DFT results

r²SCAN+D3(BJ)-ATM run on NaBa₄B₃N₆ in #229, neutral Ba self-interstitial, 28-atom cell, from the pure elements finished: defect formation energy = 5.43 eV
r²SCAN run on Pu in Fddd, (010) surface, 6.9 Å film finished: density of states within about 0.2 eV of the Fermi level = 2.732 states/eV per atom
DFT-LDA run on Na₂HgSnSe₄ (100) in #82, 16.8 Å film (remark: doubtful: it includes the strain energy of another functional's geometry) finished: surface energy = 0.28 J/m²
r²SCAN run on RuPt₂Au (11-20) in #166, 5.5 Å film finished: work function = 5.11 eV
r²SCAN run on ScBiO₃ (010) in #14, 11.1 Å film finished: ionization potential = 5.81 eV
vdW-DF3-opt2 run on BaAg₄Sb₂ (100) in #136, 12.7 Å film finished: density of states within about 0.2 eV of the Fermi level = 0.290 states/eV per atom
r²SCAN run on Ca₄ZnO₅ in #79 finished: volume = 13.0 Å³ per atom
HSE run on Nb₆Mo₅Ge (001) in #71, 13.5 Å film finished: density of states within about 0.2 eV of the Fermi level = 0.560 states/eV per atom
GGA-PBEsol run on HfZr₃VN₅ (110) in #107, 9.0 Å film (remark: not the ground state) finished: net moment = 0.01 μB per atom
r²SCAN+SOC run on ZrMo₂N₃ in #193 finished: density of states within about 0.4 eV of the Fermi level = 0.461 states/eV per atom
HSE run on AgCu in #166 (remark: doubtful: it includes the strain energy of another functional's geometry) finished: energy of formation = 0.10 eV per atom
GGA-PBEsol run on AgSbSeS2 in Cm finished: energy of formation = -0.12 eV per atom
r²SCAN+SOC run on ScSeS (110) in #12, 14.5 Å film finished: electron affinity = 3.50 eV
HSE06+D3(BJ) run on HfSnSSe₃ in #6, sheet, 2 layers finished: electron affinity = 6.06 eV
revTPSS run on In₂AlN₃ in #156, neutral In vacancy (site 3 of 4), 36-atom cell (remark: doubtful: the moment doesn't fit the electron count, so bands are partly filled on this k-mesh) finished: net spin moment of the cell = 1.122 μB, largest spin moment on one atom = 0.508 μB
GGA-PBEsol run on Y6PdBi2 in P-62m finished: calculated band gap = 0.00 eV
HSE run on Mg₆ZnGa in #139, Tl dopant on a Ga site, 1 in 5 finished: substitution energy = 0.32 eV
r²SCAN+D3(BJ) run on LaY₄Se₅ (11-20) in #166, 4.0 Å film finished: surface energy = 1.09 J/m²
r²SCAN+SOC run on Ti₃Se₄ in #176, N dopant on a Se site (6-fold site), 12.5% N finished: density of states within about 0.4 eV of the Fermi level = 0.619 states/eV per atom
vdW-DF-cx run on ordered CaAuAs₀.₅Sb₀.₅ in #156, neutral Sb vacancy, 24-atom cell, from the pure elements (remark: doubtful: it includes the strain energy of another functional's geometry) finished: defect formation energy = 1.05 eV
SOGGA run on Ti₃Ir₂Ge₃ (10-10) in #189, 12.2 Å film finished: work function = 4.61 eV
DFT-LDA run on ordered In₀.₂Ga₀.₈P₀.₂As₀.₈ (11-20) in #160, 8.1 Å film finished: ionization potential = 5.12 eV
r²SCAN+rVV10 run on A15 Cr₃Pt, Sn dopant on a Pt site, 1 in 8 finished: density of states within about 0.4 eV of the Fermi level = 1.190 states/eV per atom
r²SCAN+rVV10 run on BaIrNiZn in #160 finished: energy of formation = -0.20 eV per atom